TMS-capped α-cristobalite SiO2(101) (2.4 OTMS/nm², 2.4 OH/nm²), etch step (*O)Si(CH3)3 + HF(g) + H2O(g) → (*O)SiF(CH3)2 + CH4(g) + H2O(g) (HF replacing CH3, with H2O as the proton's relay), cell area 1.63 nm² by r2SCAN+rVV10 -> r(Si-F) at the TS, bond formed 1.81 angstrom, r(O-H) at the TS, bond formed 1.00 angstrom, r(C-H) at the TS, bond formed 1.40 angstrom, F-H separation at the saddle point (bond broken in the reaction) 1.63 angstrom, O-H separation at the saddle point (bond broken in the reaction) 1.23 angstrom, Si-C separation at the saddle point (bond broken in the reaction) 2.01 angstrom
gas-phase electron–SnH3F collision process yielding the SnH2F⁺ fragment ion, a neutral H atom and 2 free electrons by B2GP-PLYP-D3(BJ)//ωB97X-D3(BJ) (remark: not checked against measurements) -> reaction threshold energy from thermochemistry at 0 K 11.15 eV
sinoite (disilicon dinitride oxide), ruthenium interstitial defect by r2SCAN with HSE06 band edges (remark: a lower state may be missing; less sure for a partly filled d or f shell; the host's gap may be too narrow) -> (+/0) CTL above the VBM 3.44 eV, donor ionization energy (+/0) 3.18 eV, acceptor ionization energy (0/-) 4.02 eV, (0/-) CTL below the CBM 2.60 eV, (-/2-) CTL above the VBM 4.28 eV, (-/2-) CTL below the CBM 2.34 eV
the gas-phase reaction Ga(OH)2 → Ga(OH) + OH by a collision-limit estimate on ωB97M(2)//PBE0-D3(BJ) (remark: not checked against measurements) -> log10(k∞,max/s⁻¹) at 200 °C -6.2, log10(k∞,max/s⁻¹) at 300 °C -2.2, log10(k∞,max/s⁻¹) at 400 °C 0.7
an isolated pair of neutral N and Ga atoms, lowest electronic state found, relative to the separate atoms by scalar-relativistic PBE0 (remark: not checked against measurements) -> interatomic potential energy U(r) at r = 0.4 Å 860.4 eV, interatomic potential energy U(r) at r = 0.45 Å 602.9 eV, interatomic potential energy U(r) at r = 0.5 Å 430.7 eV, interatomic potential energy U(r) at r = 0.6 Å 233.4 eV, interatomic potential energy U(r) at r = 0.7 Å 135.0 eV, interatomic potential energy U(r) at r = 0.8 Å 81.21 eV
Co_Mo point defect in suspended monolayer 2H-MoTe2 by HSE06 hybrid DFT -> q at EF = E_VBM + Eg/2 0.00 e, maximum stable charge state 1 e, most negative thermodynamically stable charge -1 e
BaCdGe (No. 194), at the r2SCAN equilibrium geometry by r2SCAN meta-GGA (remark: its Fermi surface is small, so slight doping could change this greatly) -> ρ₀λ product along a (constant mean free path approximation) 167 ×10⁻¹⁶ Ω m², ρ₀λ product along c (constant mean free path approximation) 428 ×10⁻¹⁶ Ω m², ρ·λ (constant-MFP model, with ρ taken as 3/Tr σ) 209 ×10⁻¹⁶ Ω m²
gaseous Rh(hfac), name: (hexafluoroacetylacetonato)rhodium by binary-encounter-Bethe (BEB) theory on Hartree-Fock orbitals with an ωB97M-V threshold (remark: not checked against measurements; Hartree-Fock's electronic state may differ from DFT's; a ground state's spin is unsure) -> peak value of the total electron ionisation cross-section Q_ion 20.4 Å², position of the maximum in the electron ionisation cross-section 106 eV
bare W(110), reaction AlMe2(OiPr) → AlMe(OiPr)* + Me* (AlMe2(OiPr) = isopropoxodimethylaluminium) at a full inhibitor layer of acetic acid (bound by AcOH → C2H3O2* + ½ H2; 7.4 per nm²), 1.48 nm² cell, gas at 10 Pa by transition-state theory on r2SCAN+rVV10 (remark: not checked against measurements; from a constrained structure, not a true saddle; the inhibitors move aside, over an unknown barrier; with estimated vibrations) -> lg(A/s⁻¹) for the forward reaction of the adsorbed reactant, T = 250 °C 13.1, common logarithm of the forward reaction rate coefficient (per second, from the adsorbed state) at 250 °C -52.5
N-for-O substitution in amorphous In-Ga oxide with 1 In to every 1 Ga, in place of an O atom that had two Ga neighbors at 1.84 and 1.86 Å and one In neighbor at 2.08 Å by r2SCAN meta-GGA (remark: a learned potential made the glass; not checked against measurements, and a related check on crystals missed; one site in one model) -> (+/-) CTL above the VBM 1.33 eV
wurtzite GaN with Y on 16.7% of the cation sites, (0001) film at 0% biaxial strain, one quasi-random Ga40Y8N48 cell, uniform polarization reversal through the layered hexagonal structure by DFT-LDA -> spontaneous polarization Ps (half the switched charge along c) 122.8 μC cm⁻²
Si(100)-(2×1) slab fully H-capped at the dimers, one H per dimer atom, etch step (*O)2(*SiH)SiH + H2O2(g) → (*O)2SiH(OH) + *SiH(OH) (H2O2 breaking the Si-Si dimer bond; O inserted in two of its back bonds), cell area 1.18 nm² by r2SCAN+rVV10 -> length of the new Si-O bond in the product (shorter of two) 1.63 Å, length of the new Si-O bond in the product (longer of two) 1.64 Å
zinc-blende BP (F-43m), Cr on B's site, charge +1, 2 unpaired electrons, no free-carrier scattering, 1e20 defects/cm³ by r2SCAN + T-matrix and Boltzmann transport (remark: this method missed its lab check on dopants that give free carriers; leaves out scattering by the defect's spin or reorientation) -> mean phonon relaxation rate due to defect scattering at 1.5 THz 0.22 ns⁻¹, mean phonon relaxation rate due to defect scattering at 2 THz 0.81 ns⁻¹, mean phonon relaxation rate due to defect scattering at 3 THz 8.5 ns⁻¹, mean phonon relaxation rate due to defect scattering at 4 THz 400 ns⁻¹, mean phonon relaxation rate due to defect scattering at 6 THz 97 ns⁻¹, mean phonon relaxation rate due to defect scattering at 8 THz 160 ns⁻¹
reaction NiCp2* → Ni(Cp)* + (Cp)* on Si-terminated NiSi2(111) by optB88-vdW//rev-vdW-DF2 (remark: the same calculation in rev-vdW-DF2 missed its lab check; DFT didn't follow the whole path) -> reaction barrier measured from the adsorbed reactant 0.55 eV, apparent activation barrier, referenced to the gas-phase reactant -0.70 eV
the aqueous cleavage of the Si-O bond of Si(OH)3-OSiH3 (a cluster model of SiO2) by F⁻, 2 further explicit waters, etchant at 1 mol/L, associative path by ωB97M-V/SMD//B3LYP-D4 (remark: this method missed its lab check) -> relative electronic energy of the pre-reactive complex (separated reactants set to zero) -70.1 kJ mol⁻¹, electronic energy change from the separated reactants to the first transition state (forming the Si-F bond) -47.9 kJ mol⁻¹, electronic energy of the intermediate adduct with respect to the isolated reactants -67.3 kJ mol⁻¹, electronic energy of TS2 (Si-O bond cleavage) relative to the separated reactants -25.6 kJ mol⁻¹, electronic energy change from the isolated reactants to the product complex -49.4 kJ mol⁻¹
gas-phase reaction Zr(OtBu)4 + H2S → Zr(OtBu)3(SH) + tBuOH by PBE0-D3(BJ) (remark: not checked against measurements; the saddle lies below the separated products; the barrier from the reactants' complex may be much higher) -> HTS − ΣH(separated reactants) at 298 K, one step -4.2 kJ mol⁻¹, entropy of activation at 298 K and 1 bar (elementary step, from separated reactants) -197 J/(mol K)